Calculated properties

At the a photodiode's simulation (drift-diffusion, with HSE06's gap and AMSET on r²SCAN's bands) level, Ag2MgGeTe4 (space group I-4) (wavelength: 780, thickness: 2000, diameter: 20, bias: 3, gap: HSE06, bands: semilocal) shows a photodiode 3 dB bandwidth of 7.71 GHz, a quantum efficiency under 780 nm illumination of 100 %, a η × f_3dB of 7.71 GHz and a saturation photocurrent per unit area of 409.2 A/cm².

According to a photodiode's simulation (drift-diffusion, with HSE06's gap and carriers and r²SCAN's spectrum), Tl2Cu2SnTe4 (space group Fmm2) (wavelength: 630, thickness: 500, diameter: 5, bias: 0, gap: HSE06, bands: hse06) has a photodiode 3 dB bandwidth of 9.89 GHz, a quantum efficiency under 630 nm illumination of 100 %, a η × f_3dB of 9.89 GHz and a saturation photocurrent per unit area of 1404.3 A/cm².

According to a photodiode's simulation (drift-diffusion, with HSE06's gap and AMSET on r²SCAN's bands), inverse spinel zinc orthostannate (space group Imma, No. 74) has a photodiode 3 dB bandwidth of 10.21 GHz, a η × f_3dB of 10.21 GHz, a saturation photocurrent per unit area of 538.5 A/cm² and a quantum efficiency under 193 nm illumination of 100 %.

At the a photodiode's simulation (drift-diffusion, with HSE06's gap and AMSET on r²SCAN's bands) level, magnesium zinc oxide (MgZn4O5) (space group P3m1, No. 156) shows a photodiode 3 dB bandwidth of 8.46 GHz, a η × f_3dB of 8.46 GHz, a saturation photocurrent per unit area of 386.7 A/cm² and a quantum efficiency under 355 nm illumination of 100 %.

At the a photodiode's simulation (drift-diffusion, with HSE06's gap and AMSET on r²SCAN's bands) level, CsErO2 (space group P63/mmc) (wavelength: 193, thickness: 1000, diameter: 30, bias: 2, gap: HSE06, bands: semilocal) shows a photodiode 3 dB bandwidth of 9.81 GHz, a quantum efficiency under 193 nm illumination of 100 %, a η × f_3dB of 9.81 GHz and a saturation photocurrent per unit area of 1544.4 A/cm².

At the a photodiode's simulation (drift-diffusion, with HSE06's gap and AMSET on r²SCAN's bands) level, ScSbS3 (space group P21/m) shows a photodiode 3 dB bandwidth of 15.04 GHz, a η × f_3dB of 15.04 GHz, a saturation photocurrent per unit area of 2470.3 A/cm² and a quantum efficiency under 405 nm illumination of 100 %.

According to a photodiode's simulation (drift-diffusion, with HSE06's gap and AMSET on r²SCAN's bands), copper scandium sulfide (CuScS2) (space group R-3m, No. 166) has a photodiode 3 dB bandwidth of 2.68 GHz, a η × f_3dB of 2.68 GHz, a saturation photocurrent per unit area of 152.5 A/cm² and a quantum efficiency under 355 nm illumination of 100 %.

According to a photodiode's simulation (drift-diffusion, with HSE06's gap and carriers and r²SCAN's spectrum), orthorhombic distrontium silicide (space group Pnma, No. 62) has a photodiode 3 dB bandwidth of 18.44 GHz, a η × f_3dB of 17.29 GHz and a saturation photocurrent per unit area of 9910.1 A/cm².

According to a photodiode's simulation (drift-diffusion, with HSE06's gap and carriers and r²SCAN+rVV10's spectrum), Hg3ZrS2Cl6 (space group P21/c, No. 14) (wavelength: 266, thickness: 1000, diameter: 30, bias: 2, gap: HSE06, bands: hse06) has a photodiode 3 dB bandwidth of 0.77 GHz, a quantum efficiency under 266 nm illumination of 100 %, a η × f_3dB of 0.77 GHz and a saturation photocurrent per unit area of 107.4 A/cm².

At the a photodiode's simulation (drift-diffusion, with HSE06's gap and AMSET on r²SCAN's bands) level, PtGeS (space group Pca21, No. 29) shows a photodiode 3 dB bandwidth of 9.62 GHz, a η × f_3dB of 9.62 GHz, a saturation photocurrent per unit area of 774.6 A/cm² and a quantum efficiency under 355 nm illumination of 100 %.

At the a photodiode's simulation (drift-diffusion, with HSE06's gap and AMSET on r²SCAN+U's bands) level, lithium copper oxide (Li3CuO3) (space group P42/mnm, No. 136) (remark: for evenly absorbed light, since the calculation absorbs none) shows a photodiode 3 dB bandwidth of 0.10 GHz and a saturation photocurrent per unit area of 26.8 A/cm².

According to a photodiode's simulation (drift-diffusion, with HSE06's gap and AMSET on r²SCAN's bands), iron sulfarsenide (space group P21/c, No. 14) has a photodiode 3 dB bandwidth of 1.08 GHz, a η × f_3dB of 1.08 GHz, a saturation photocurrent per unit area of 134.6 A/cm² and a quantum efficiency under 670 nm illumination of 100 %.

According to a photodiode's simulation (drift-diffusion, with HSE06's gap and AMSET on r²SCAN's bands), zirconium tungsten nitride (Zr3WN6) (space group Cmc21, No. 36) (remark: for evenly absorbed light, since the calculation absorbs none) has a photodiode 3 dB bandwidth of 12.12 GHz and a saturation photocurrent per unit area of 6102.6 A/cm².

According to a photodiode's simulation (drift-diffusion, with HSE06's gap and AMSET on r²SCAN's bands), mercury zinc sulfide (Hg2ZnS3) (space group Cc, No. 9) (wavelength: 355, thickness: 2000, diameter: 50, bias: 3, gap: HSE06, bands: semilocal) has a photodiode 3 dB bandwidth of 11.43 GHz, a quantum efficiency under 355 nm illumination of 100 %, a η × f_3dB of 11.43 GHz and a saturation photocurrent per unit area of 662.0 A/cm².

At the a photodiode's simulation (drift-diffusion from r²SCAN and HSE06, with an input set by hand) level, mercury indium oxide (HgIn2O4) (space group Fd-3m, No. 227) (wavelength: 355, thickness: 2000, diameter: 50, bias: 3, gap: HSE06, bands: semilocal, hole mobility: 20) (remark: with an input set by hand) shows a photodiode 3 dB bandwidth of 9.36 GHz, a quantum efficiency under 355 nm illumination of 100 %, a η × f_3dB of 9.36 GHz and a saturation photocurrent per unit area of 547.9 A/cm².

According to a photodiode's simulation (drift-diffusion, with HSE06's gap and AMSET on r²SCAN's bands), dysprosium copper sulfide (DyCu3S3) (space group R-3, No. 148) has a photodiode 3 dB bandwidth of 2.53 GHz, a η × f_3dB of 2.53 GHz, a saturation photocurrent per unit area of 217.7 A/cm² and a quantum efficiency under 355 nm illumination of 100 %.